Computed values

Q: What does HSE06 give for an O vacancy in amorphous In-Zn oxide (In:Zn = 1:1) (162-atom sample no. 7, Fermi level at the conduction band minimum, against ½O2) (remark: a learned potential made the glass; not checked against measurements)?
A: The minimum formation energy among the sites for charge +2 is 1.35 eV and the minimum formation energy among the sites for charge 0 is 2.31 eV.

Task: estimate the LAK result for Al3Ir (space group P63/mmc) (remark: not checked against measurements; the lattice has imaginary phonons at 295 K in one or more functionals).
Answer: specific Sharvin conductance, (0001) plane 0.338 ×10¹⁵ S/m², specific Sharvin conductance, (10-10) plane 0.235 ×10¹⁵ S/m², specific Sharvin conductance, (11-20) plane 0.237 ×10¹⁵ S/m², specific Sharvin conductance, (10-11) plane 0.257 ×10¹⁵ S/m² and direction-averaged specific Sharvin conductance 0.271 ×10¹⁵ S/m²

Task: estimate the PBEsol result for copper cluster containing 6 atoms, supported on titanium(0001) (most stable structure located, not reacted with the substrate) (remark: the same calculation in r2SCAN+rVV10 missed its lab check; the program warned about an electronic state; the slab's magnetism may be an artefact).
Answer: energy released per atom when isolated adatoms aggregate into the cluster (positive if exothermic) 0.22 eV, formation energy per atom relative to the bulk metal -0.03 eV, average binding energy per atom of the supported cluster, free-atom reference (positive = bound) 4.10 eV, binding energy relative to separate adsorbed clusters of 4 and 2 atoms (positive if bound) 0.27 eV and binding energy relative to separate adsorbed clusters of 3 and 3 atoms (positive if bound) 0.34 eV

Q: What does PBE0-D3(BJ)/SMD//B3LYP-D4 give for H3PO4 attack on a SiH2(GeH3)-GeH3 cluster representing SiGe with Si–Ge bond rupture in aqueous medium (1 M etchant, +3 explicit H2O, direct reaction, no adduct formed) (remark: this method missed its lab check; ωB97M-V's barriers for Ge and SiGe are far above those from measured etch rates)?
A: The activation free energy at 25 °C (largest rise from the reactants or any earlier minimum) is 118.6 kJ/mol and the log10 of the reaction rate per bond in 1/s from the Eyring equation at 25 °C with 1 M etchant is -8.0.

Q: What does RPBE//rev-vdW-DF2 give for SiHN(C(CH3)(NCH3))(CH3)* → Me-amd* + SiH* on Si-terminated IrSi(011) (b < a < c) (Me-amd: N,N'-dimethylacetamidinate) (remark: not checked against measurements)?
A: The energy of reaction with all species adsorbed separately is 0.16 eV.

Q: What does RPBE//rev-vdW-DF2 give for cyclo-C(CH2CH3)(O)CCHCHCHCH adsorbed on Mo(321) (remark: the same calculation in rev-vdW-DF2 missed its lab check)?
A: The reaction energy to form it from the gases CH4, H2O and H2 is 8.47 eV.

Task: estimate the RPBE on r²SCAN+rVV10 geometries result for one Ni atom on suspended graphene with a tetravacancy of one C and its three nearest neighbours, mono-H-terminated at all 6 rim atoms (remark: the same calculation in r2SCAN+rVV10 missed its lab check).
Answer: maximum binding energy over all sites, relative to the free atom (positive = bound) 1.93 eV, energy at the penetration transition state, referenced to the free atom -1.37 eV, energy relative to an adatom on the pristine sheet at its deepest site -1.18 eV and energy relative to an adatom on the pristine sheet at the transition state for passing through -0.61 eV

Task: estimate the r2SCAN result for an O atom (bonded to 4 In; 3.23 Å from the defect) at interstitial H (charge -1; as H on metal; nearest metals In at 1.9 Å, In at 1.9 Å, Ga at 2.5 Å, Ga at 2.6 Å and In at 3.2 Å) in amorphous oxide of In and Ga in the atomic ratio 2:1 (remark: not checked against measurements; a learned potential made the glass; usually not the lowest form at this charge; includes a lasting rearrangement of the glass; without the cell's charged background, about 0.2 eV higher per unit of positive charge; with the core hole its sign may differ).
Answer: O 1s BE shift (initial state only) vs. mean O BE of the defect-free film 0.03 eV and defect-induced initial-state shift in the O 1s binding energy of the same atom -0.02 eV